Computed values

* FeNi [C2/m]: r²SCAN + spin-orbit coupling magnetic anisotropy constant 0.017 MJ/m³, magnetic anisotropy energy 0.0012 meV per magnetic atom; vs experiment: FeNi (L1_0, P4/mmm): magnetic anisotropy constant 1.3 MJ/m³ (298 K)
* Co3Pt [Pmmn]: r²SCAN + spin-orbit coupling magnetic anisotropy constant 0.99 MJ/m³, magnetic anisotropy energy 0.099 meV per magnetic atom, magnetic anisotropy field 1.7 T, magnetic hardness parameter 0.76, bound on the energy product 426 kJ/m³; vs experiment: Co3Pt (phase not stated): magnetic anisotropy constant 2 MJ/m³ (chemically ordered)
* Hf2ZrFe9 [R-3m]: r²SCAN + spin-orbit coupling magnetic anisotropy constant -0.38 MJ/m³, magnetic anisotropy energy -0.044 meV per magnetic atom
* Co4Ni5 [I4/m]: r²SCAN + spin-orbit coupling magnetic anisotropy constant -0.076 MJ/m³, magnetic anisotropy energy -0.0051 meV per magnetic atom
* MnFePt2 [P4/mmm]: r²SCAN + spin-orbit coupling magnetic anisotropy constant -0.58 MJ/m³, magnetic anisotropy energy -0.10 meV per magnetic atom
* Cr2FeIr [Pmmm]: r²SCAN + spin-orbit coupling magnetic anisotropy constant 12.4 MJ/m³, magnetic anisotropy energy 1.4 meV per magnetic atom, magnetic anisotropy field 46 T, magnetic hardness parameter 5.77, bound on the energy product 93 kJ/m³
* La2CoAgGa [P21/m]: r²SCAN + spin-orbit coupling magnetic anisotropy constant 0.072 MJ/m³, magnetic anisotropy energy 0.055 meV per magnetic atom
* ScCo2As2 [P4/nmm]: r²SCAN + spin-orbit coupling magnetic anisotropy constant -0.21 MJ/m³, magnetic anisotropy energy -0.095 meV per magnetic atom
* WCoPt2 [I4/mmm]: r²SCAN + spin-orbit coupling magnetic anisotropy constant 2.23 MJ/m³, magnetic anisotropy energy 0.79 meV per magnetic atom
* Zr6Mn2Au [Immm]: r²SCAN + spin-orbit coupling magnetic anisotropy constant 0.27 MJ/m³, magnetic anisotropy energy 0.15 meV per magnetic atom
* Hf2VFe5B2 [P4/mbm]: r²SCAN + spin-orbit coupling magnetic anisotropy constant 0.055 MJ/m³, magnetic anisotropy energy 0.0077 meV per magnetic atom
* ZrV4Ru5 [P4/mmm]: r²SCAN + spin-orbit coupling magnetic anisotropy constant 0.044 MJ/m³, magnetic anisotropy energy 0.019 meV per magnetic atom
* CaMnCl6 [C2]: r²SCAN + spin-orbit coupling magnetic anisotropy constant 0.0012 MJ/m³, magnetic anisotropy energy 0.0015 meV per magnetic atom
* V4GeSiN2 [P-6m2]: r²SCAN + spin-orbit coupling magnetic anisotropy constant 0.011 MJ/m³, magnetic anisotropy energy 0.0016 meV per magnetic atom
* YTa2CrC4 [Cmcm]: r²SCAN + spin-orbit coupling magnetic anisotropy constant 0.022 MJ/m³, magnetic anisotropy energy 0.013 meV per magnetic atom
* Sc2VAl3 [R-3m]: r²SCAN + spin-orbit coupling magnetic anisotropy constant 0.0034 MJ/m³, magnetic anisotropy energy 0.0023 meV per magnetic atom
* Mn2CuZn6 [P6/mmm]: r²SCAN + spin-orbit coupling magnetic anisotropy constant 0.27 MJ/m³, magnetic anisotropy energy 0.11 meV per magnetic atom
* FeNi4 [I4/m]: r²SCAN + spin-orbit coupling magnetic anisotropy constant 0.44 MJ/m³, magnetic anisotropy energy 0.030 meV per magnetic atom, magnetic anisotropy field 0.88 T, magnetic hardness parameter 0.59, bound on the energy product 318 kJ/m³; vs experiment: FeNi4 (Fm-3m): magnetic anisotropy constant 0.00015 MJ/m³
* Ti2Fe3Sn [P63/mmc]: r²SCAN + spin-orbit coupling magnetic anisotropy constant -0.058 MJ/m³, magnetic anisotropy energy -0.011 meV per magnetic atom
* Fe3Co4Zn [P4/mmm]: r²SCAN + spin-orbit coupling magnetic anisotropy constant -0.40 MJ/m³, magnetic anisotropy energy -0.032 meV per magnetic atom
* TiCrIrAl [F-43m]: r²SCAN + spin-orbit coupling magnetic anisotropy constant -0.28 MJ/m³, magnetic anisotropy energy -0.098 meV per magnetic atom
* CrGe [Amm2]: r²SCAN + spin-orbit coupling magnetic anisotropy constant 0.0099 MJ/m³, magnetic anisotropy energy 0.0020 meV per magnetic atom
* C12H20MnN6O8S2 [C2/m]: r²SCAN + spin-orbit coupling magnetic anisotropy constant 0.0007 MJ/m³, magnetic anisotropy energy 0.0023 meV per magnetic atom
* Fe4Ni5Pd2 [C2/m]: r²SCAN + spin-orbit coupling magnetic anisotropy constant 0.36 MJ/m³, magnetic anisotropy energy 0.033 meV per magnetic atom, magnetic anisotropy field 0.64 T, magnetic hardness parameter 0.47, bound on the energy product 406 kJ/m³
* Ni2Se3 [P-31c]: r²SCAN + spin-orbit coupling magnetic anisotropy constant 0.12 MJ/m³, magnetic anisotropy energy 0.032 meV per magnetic atom
* MnTiO4 [I-4m2]: r²SCAN + spin-orbit coupling magnetic anisotropy constant -0.032 MJ/m³, magnetic anisotropy energy -0.013 meV per magnetic atom
* Ni4IrPt4 [I4/mmm]: r²SCAN + spin-orbit coupling magnetic anisotropy constant 8.35 MJ/m³, magnetic anisotropy energy 1.3 meV per magnetic atom, magnetic anisotropy field 34 T, magnetic hardness parameter 5.27, bound on the energy product 75 kJ/m³
* Zr2Cr3Ru [Cmcm]: r²SCAN + spin-orbit coupling magnetic anisotropy constant 0.44 MJ/m³, magnetic anisotropy energy 0.090 meV per magnetic atom, magnetic anisotropy field 4.0 T, magnetic hardness parameter 2.70, bound on the energy product 15 kJ/m³
* Mn2Co4Sn2C [I4/mmm]: r²SCAN + spin-orbit coupling magnetic anisotropy constant 0.16 MJ/m³, magnetic anisotropy energy 0.019 meV per magnetic atom
* FeCoPd4 [P4/mmm]: r²SCAN + spin-orbit coupling magnetic anisotropy constant 1.02 MJ/m³, magnetic anisotropy energy 0.27 meV per magnetic atom, magnetic anisotropy field 2.8 T, magnetic hardness parameter 1.25, bound on the energy product 162 kJ/m³
* HfCoSn [P-62m]: r²SCAN + spin-orbit coupling magnetic anisotropy constant -0.041 MJ/m³, magnetic anisotropy energy -0.020 meV per magnetic atom
* Cu2MnAlTe4 [I-42m]: r²SCAN + spin-orbit coupling magnetic anisotropy constant 0.050 MJ/m³, magnetic anisotropy energy 0.068 meV per magnetic atom